DFT results

Task: estimate the LAK on r²SCAN geometries result for a Zn atom (bonded to 4 O; 3.34 Å from the defect) at an O vacancy holding one H (charge -1; as H on metal; the missing O was bonded to 2 Ga and 1 Zn; nearest metals Ga at 1.8 Å, Ga at 1.9 Å, Ga at 3.1 Å, Ga at 3.1 Å and Zn at 3.3 Å) in amorphous Ga-Zn mixed oxide with a molar Ga-to-Zn ratio of 2:1 (remark: such values missed their lab check; a learned potential made the glass; metals trap two of the electrons).
Answer: ⁶⁷Zn quadrupole coupling constant (C_Q) 13.3 MHz

Q: What does HSE06 on r²SCAN geometries give for a Zn atom (with a share of the trapped electrons; neighbours O at 1.97, 2.09 and 2.11 Å; nearest metal Zn at 2.42 Å; 1.53 Å from the defect) at an O vacancy with one H 4.2 Å away (charge -1; as H on metal; the missing O was bonded to 4 Zn; the metals nearest to the vacant site are Zn at 1.5 Å, Zn at 1.7 Å, In at 2.1 Å, Zn at 2.7 Å and Zn at 3.3 Å) in amorphous InGaZnO_x (In/Ga/Zn molar ratio 1/1/4) (remark: such values missed their lab check; a learned potential made the glass; it may ionize in a larger cell; metals trap two of the electrons, and in HSE06 such forms are almost never as stable as charge +1)?
A: The ⁶⁷Zn quadrupole coupling constant (C_Q) is 14.1 MHz and the asymmetry parameter η of the electric field gradient tensor is 0.65.

Task: estimate the LAK on r²SCAN geometries result for a Zn atom (bonded to 4 O; 2.27 Å from the defect) at interstitial H (charge +1; as a hydroxyl; nearest metals Zn at 2.3 Å, Zn at 2.4 Å, Zn at 2.5 Å, Zn at 2.5 Å and Zn at 2.8 Å) in amorphous In-Zn mixed oxide with a molar In-to-Zn ratio of 1:5 (remark: such values missed their lab check; a learned potential made the glass; the sign means little, as η is near 1).
Answer: ⁶⁷Zn quadrupole coupling constant (C_Q) 16.5 MHz

Q: What does HSE06 on r²SCAN geometries give for a Zn atom (bonded to 5 O; 3.13 Å from the defect) at an O vacancy holding one H (charge -1; as H on metal; the missing O was bonded to 1 In, 1 Ga and 1 Zn; nearest metals Zn at 1.5 Å, In at 2.1 Å, Ga at 2.5 Å, Zn at 3.3 Å and Zn at 3.4 Å) in amorphous InGaZnO_x (In/Ga/Zn molar ratio 5/1/3) (remark: such values missed their lab check; a learned potential made the glass; it may ionize in a larger cell; metals trap two of the electrons, and in HSE06 such forms are almost never as stable as charge +1)?
A: The ⁶⁷Zn quadrupole coupling constant (C_Q) is 20.1 MHz.

Q: What does LAK on r²SCAN geometries give for a Zn atom (neighbours O at 1.95, 1.98 and 2.02 Å; H at 1.76 Å; nearest metal Zn at 2.90 Å; 1.76 Å from the defect) at an O vacancy holding two H (charge +2; as one H on metal and a hydroxyl; the missing O was bonded to 4 Zn; nearest metals Zn at 1.9 Å, Zn at 1.9 Å, Zn at 2.1 Å, Zn at 3.2 Å and Zn at 3.4 Å) in amorphous In-Zn oxide (In:Zn = 1:3) (remark: such values missed their lab check; a learned potential made the glass)?
A: The ⁶⁷Zn quadrupole coupling constant (C_Q) is 12.2 MHz and the asymmetry parameter η of the electric field gradient tensor is 0.68.

Task: estimate the r²SCAN result for a Zn atom (bonded to 4 O; 2.80 Å from the defect) at interstitial H (charge -1; as a hydroxyl; nearest metals Ga at 2.4 Å, Zn at 2.4 Å, Zn at 2.8 Å, Zn at 3.0 Å and Zn at 3.1 Å) in amorphous Ga-Zn mixed oxide with a molar Ga-to-Zn ratio of 1:5 (remark: such values missed their lab check; a learned potential made the glass; metals trap two of the electrons, and in HSE06 such forms are almost never as stable as charge +1; includes a lasting rearrangement of the glass).
Answer: ⁶⁷Zn quadrupole coupling constant (C_Q) 8.7 MHz and asymmetry parameter η of the electric field gradient tensor 0.40

Task: estimate the HSE06 on r²SCAN geometries result for a Zn atom (bonded to 3 O; to 4 O without the defect; 2.60 Å from the defect) at an O vacancy holding one H (charge +1; as H on metal; the missing O was bonded to 2 Ga and 1 Zn; nearest metals Ga at 1.8 Å, Ga at 1.8 Å, Zn at 2.6 Å, Zn at 3.2 Å and Ga at 3.4 Å) in amorphous InGaZnO_x (In/Ga/Zn molar ratio 1/3/6) (remark: such values missed their lab check; a learned potential made the glass).
Answer: ⁶⁷Zn quadrupole coupling constant (C_Q) 56.1 MHz

Task: estimate the HSE06 on r²SCAN geometries result for a Zn atom (neighbours O at 1.87, 1.89 and 1.90 Å; nearest metal Zn at 2.78 Å; 2.33 Å from the defect) at an O vacancy (charge +2; the missing O was bonded to 1 In, 1 Ga and 2 Zn; nearest metals Ga at 1.9 Å, Zn at 2.3 Å, Zn at 2.3 Å, In at 2.8 Å and Zn at 3.4 Å) in amorphous InGaZnO_x (In/Ga/Zn molar ratio 1/3/2) (remark: such values missed their lab check; a learned potential made the glass).
Answer: ⁶⁷Zn quadrupole coupling constant (C_Q) 53.6 MHz and asymmetry parameter η of the electric field gradient tensor 0.30

Q: What does LAK on r²SCAN geometries give for a Zn atom (with a share of the trapped electrons; neighbours O at 1.95, 2.02 and 2.03 Å; nearest metal Ga at 2.53 Å; 1.72 Å from the defect) at an O vacancy (charge 0; the missing O was bonded to 1 Ga and 3 Zn; nearest metals Ga at 1.6 Å, Zn at 1.7 Å, Zn at 1.9 Å, Zn at 2.4 Å and Zn at 3.4 Å) in amorphous In-Ga-Zn oxide (In:Ga:Zn = 2:1:3) (remark: such values missed their lab check; a learned potential made the glass; the sign means little, as η is near 1)?
A: The ⁶⁷Zn quadrupole coupling constant (C_Q) is 9.0 MHz and the asymmetry parameter η of the electric field gradient tensor is 0.99.

Q: What does HSE06 on r²SCAN geometries give for a Zn atom (bonded to 5 O at 1.93 to 2.36 Å) in amorphous In-Zn mixed oxide with a molar In-to-Zn ratio of 5:1 (defect-free, quenched sample 3) (remark: such values missed their lab check; a learned potential made the glass)?
A: The ⁶⁷Zn quadrupole coupling constant (C_Q) is 17.7 MHz.

Task: estimate the HSE06 on r²SCAN geometries result for a Zn atom (bonded to 4 O at 1.93 to 2.09 Å) in amorphous Ga-Zn mixed oxide with a molar Ga-to-Zn ratio of 1:2 (defect-free, quenched sample 4) (remark: such values missed their lab check; a learned potential made the glass).
Answer: ⁶⁷Zn quadrupole coupling constant (C_Q) 37.4 MHz

Task: estimate the HSE06 on r²SCAN geometries result for a Zn atom (bonded to 4 O at 1.95 to 1.98 Å) in amorphous In-Zn mixed oxide with a molar In-to-Zn ratio of 1:2 (defect-free, quenched sample 4) (remark: such values missed their lab check; a learned potential made the glass).
Answer: ⁶⁷Zn quadrupole coupling constant (C_Q) -10.3 MHz

Q: What does LAK on r²SCAN geometries give for a Zn atom (bonded to 4 O; 2.49 Å from the defect) at interstitial H (charge -1; as a hydroxyl; nearest metals Zn at 2.5 Å, Zn at 2.6 Å, In at 2.8 Å, Ga at 2.9 Å and Zn at 3.1 Å) in InGaZnO4 in a low-density amorphous state at 5.24 g/cm³ (remark: such values missed their lab check; a learned potential made the glass; the structure isn't a minimum in HSE06; metals trap two of the electrons, and in HSE06 such forms are almost never as stable as charge +1)?
A: The ⁶⁷Zn quadrupole coupling constant (C_Q) is -23.5 MHz.

Q: What does r²SCAN give for a Zn atom (bonded to 4 O at 1.97 to 2.07 Å) in amorphous InGaZnO_x (In/Ga/Zn molar ratio 1/4/1) (defect-free, quenched sample 3) (remark: such values missed their lab check; a learned potential made the glass)?
A: The ⁶⁷Zn quadrupole coupling constant (C_Q) is -10.9 MHz and the asymmetry parameter η of the electric field gradient tensor is 0.61.

Q: What does r²SCAN give for a Zn atom (bonded to 4 O at 1.95 to 2.00 Å) in amorphous InGaZnO_x (In/Ga/Zn molar ratio 3/1/1) (defect-free, quenched sample 6) (remark: such values missed their lab check; a learned potential made the glass)?
A: The ⁶⁷Zn quadrupole coupling constant (C_Q) is -15.4 MHz and the asymmetry parameter η of the electric field gradient tensor is 0.60.

Q: What does r²SCAN give for a Zn atom (bonded to 4 O at 1.90 to 2.07 Å) in amorphous InGaZnO_x (In/Ga/Zn molar ratio 1/1/2) (defect-free, quenched sample 7) (remark: such values missed their lab check; a learned potential made the glass)?
A: The ⁶⁷Zn quadrupole coupling constant (C_Q) is 30.9 MHz and the asymmetry parameter η of the electric field gradient tensor is 0.30.

Q: What does LAK on r²SCAN geometries give for a Zn atom (bonded to 4 O; 3.24 Å from the defect) at interstitial H (charge -1; as a hydroxyl; nearest metals Zn at 2.2 Å, Zn at 2.5 Å, Ga at 2.7 Å, Ga at 2.8 Å and Ga at 3.0 Å) in amorphous Ga-Zn mixed oxide with a molar Ga-to-Zn ratio of 1:1 (remark: such values missed their lab check; a learned potential made the glass; metals trap two of the electrons)?
A: The ⁶⁷Zn quadrupole coupling constant (C_Q) is 22.2 MHz.

Task: estimate the r²SCAN result for a Zn atom (bonded to 4 O; to 5 O without the defect; 3.23 Å from the defect) at interstitial H (charge -1; as a hydroxyl; nearest metals Zn at 2.4 Å, Zn at 2.7 Å, Zn at 2.7 Å, In at 2.8 Å and In at 2.9 Å) in amorphous In-Zn mixed oxide with a molar In-to-Zn ratio of 2:1 (remark: such values missed their lab check; a learned potential made the glass; it may ionize in a larger cell; metals trap two of the electrons, and in HSE06 such forms are almost never as stable as charge +1; includes a lasting rearrangement of the glass).
Answer: ⁶⁷Zn quadrupole coupling constant (C_Q) -16.3 MHz and asymmetry parameter η of the electric field gradient tensor 0.30

Q: What does HSE06 on r²SCAN geometries give for a Zn atom (bonded to 4 O at 1.92 to 2.04 Å) in amorphous In-Zn mixed oxide with a molar In-to-Zn ratio of 1:1 (defect-free, quenched sample 5) (remark: such values missed their lab check; a learned potential made the glass)?
A: The ⁶⁷Zn quadrupole coupling constant (C_Q) is 21.5 MHz.